Simulation summary

With r2SCAN+rVV10, we obtain for methoxo(methyl)bis(methylcyclopentadienyl)hafnium adsorbed on a full inhibitor layer of butylphosphonic acid (bound by BuPO3H2 → PC4H10O3* + ½ H2; 5.4 per nm²) on W(110) (clean surface) (1.48 nm² cell) a d_min(H_molecule–H_inhibitor) of 2.20 Å, an elevation of the precursor's Hf above the highest non-hydrogen atom of the undisturbed layer of 3.1 Å and a Bader charge of the adsorbate of 0.01 e.
With r2SCAN+rVV10, we obtain for bis(ethylcyclopentadienyl)ruthenium adsorbed on a full inhibitor layer of hexanethiol (bound by HexSH → C6H13S* + ½ H2; 6.1 per nm²) on Cu(111) (clean surface) (1.48 nm² cell) a d_min(H_molecule–H_inhibitor) of 2.25 Å, an elevation of the precursor's Ru above the highest non-hydrogen atom of the undisturbed layer of 4.0 Å and a Bader charge of the adsorbate of 0.00 e.
With r2SCAN+rVV10, we obtain for tricarbonyl(2,3-dimethylbutadiene)ruthenium adsorbed on a full inhibitor layer of (dimethylamino)trimethylsilane (bound by SiMe3(NMe2) + H* → SiC3H9* + C2H7N; 2.8 per nm²) on amorphous SiO2 with 4.1 OH per nm² (1.45 nm² cell) (remark: one patch of a glass that a learned potential made; the slab has a lower form) a d_min(H_molecule–H_inhibitor) of 2.17 Å, an elevation of the precursor's Ru above the highest non-hydrogen atom of the undisturbed layer of 2.4 Å and a Bader charge of the adsorbate of -0.01 e.
Calculations on tetrakis(dimethylamido)hafnium adsorbed on a full inhibitor layer of butylphosphonic acid (bound by BuPO3H2 → PC4H10O3* + ½ H2; 5.6 per nm²) on bare TiN(100) (1.78 nm² cell) with r2SCAN+rVV10 (remark: its electronic state is in doubt) yield a d_min(H_molecule–H_inhibitor) of 2.25 Å, an elevation of the precursor's Hf above the highest non-hydrogen atom of the undisturbed layer of 4.1 Å and a Bader charge of the adsorbate of 0.01 e.
With r2SCAN+rVV10, we obtain for bis(cyclopentadienyl)dimethylhafnium adsorbed on a full inhibitor layer of acetylacetone (enol) (bound by Hacac + NH2* → C5H7O2* + NH3; 3.4 per nm²), less one molecule per cell, on amorphous Si3N4 surface with 4.3 NH2 nm⁻² and 4.3 NH nm⁻² (1.16 nm² cell) (remark: one patch of a glass that a learned potential made; the slab has a lower form) a d_min(H_molecule–H_inhibitor) of 2.15 Å, an elevation of the precursor's Hf above the highest non-hydrogen atom of the undisturbed layer of 1.6 Å and a Bader charge of the adsorbate of 0.01 e.
Calculations on dicarbonyl(cyclopentadienyl)cobalt adsorbed on a full inhibitor layer of bis(dimethylamino)dimethylsilane (bound by SiMe2(NMe2)2 → SiC6H17N2* + ½ H2; 1.9 per nm²) on Ru(0001) (clean surface) (1.57 nm² cell) with r2SCAN+rVV10 (remark: it binds more strongly between the inhibitors) yield a d_min(H_molecule–H_inhibitor) of 2.29 Å, an elevation of the precursor's Co above the highest non-hydrogen atom of the undisturbed layer of 1.3 Å and a Bader charge of the adsorbate of -0.02 e.